Computed values

Compound	Space group	System	Method	Remark	Specific surface energy [J/m^2]
Ga6PAs5	C2	(100) surface, 6.0 Å film	PET-OMat-S (machine-learned potential)	-	0.59
tetragonal PtGdSi	I41md	(110) surface plane, 4.3-Å-thick slab	r²SCAN	doubtful: it includes the strain energy of another functional's geometry	1.79
hexagonal AlCoHf	P-62m	(10-10) surface plane, 17.7-Å-thick slab	r²SCAN	-	2.41
monoclinic Zr3Hf2YN6	C2/m	(100) surface plane, 6.9-Å-thick slab	GGA-PBEsol	-	1.70